First-principles data

Calculations on Ag1 Cr4 Hg1 Se8 (F-43m) (spins parallel) with HISS yield a calculated band gap of 0.00 eV.
With r²SCAN+D3(BJ), we obtain for As2 S3 Sb4 Te1 (Cm) (-1.6% uniaxial strain along [010]) a calculated band gap of 0.33 eV.
With evGW@r²SCAN, we obtain for F3 Kr1 (P2_1/c) (at 1 GPa) a calculated band gap of 7.90 eV.
Calculations on B1 Ga1 Zr2 (R-3m) with HSE06 hybrid DFT yield a calculated band gap of 0.00 eV.